Computed values

PET-OMat-S (machine-learned potential) gives Cl2P2TaY [R-3m] a formation energy of -0.65 eV/atom.

AM05 gives Co4InTl [P-6m2] (at 2 GPa) an electronic density of states near the Fermi level (within about 0.2 eV) of 1.793 states/eV per atom, a degree of spin polarisation around EF of -67.45 % and a largest local magnetic moment (spin contribution) of 1.338 μ_B.

DFT-PBE gives HfZr3O8 [P-4m2] (+3.6% uniaxial strain along [001]) a cell volume per atom of 11.8 Å³/atom.

MACE-MPA-0 (machine-learned potential) gives HfSi8TiV2 [Cm] (under biaxial strain of +1% in the (001) plane, other dimensions fixed) a strain energy Es of 2.467 meV atom⁻¹ and an average in-plane normal stress (+ tensile, − compressive) of 2.714 GPa.

DFT-PBE gives CNbOV [R3m] a minimum optical phonon frequency ω_min at the Γ point (imaginary modes negative) of 200.9 1/cm.

PET-OMat-S (machine-learned potential) gives Zr2TaNbN4 [P-6m2] a minimum optical phonon frequency ω_min at the Γ point (imaginary modes negative) of 92.73 1/cm.

revPBE+D3(BJ) gives lonsdaleite (C) an average electron effective mass of 0.36 m_0. When C (diamond, Fd-3m) is measured, the electron mass is 0.386 m_e (single crystal, conductivity, time-resolved cyclotron resonance).

DFT-PBEsol predicts that MgS2SeZn2 [P3m1] has an average electron effective mass of 0.15 m_0.

DFT-PBE predicts that brookite (O2Ti) (-0.8% biaxial strain parallel to (010)) has an a-axis lattice constant of 5.124 Å, a lattice constant b of 9.325 Å, a c lattice constant of 5.452 Å, a density ρ of 4.072 g cm⁻³, an average distance from each atom to its closest neighbor of 1.881 Å and a shortest bond length from O to its first coordination sphere of 1.860 Å. In the lab, O2Ti (oP24, Pbca) shows a = 9.19 Å (on the paper's own axes). In the lab, unstrained O2Ti (brookite, Pbca) shows a density of 4.11 g/cm³ (typical value for natural mineral).

DFT-PBE predicts that Ge2HfO6Ti [Fm-3m] has a cell volume per atom of 12.7 Å³/atom.

SevenNet-0 (machine-learned potential) gives Al3As2Sb [Cm] a cell volume per atom of 25.5 Å³/atom.

DFT-PBE predicts that C2SiTi [P6_3mc] (+1.5% strain applied along the [0001] axis) (remark: without LO-TO splitting) has a highest phonon wavenumber at q = 0 (without LO–TO splitting) of 765 1/cm.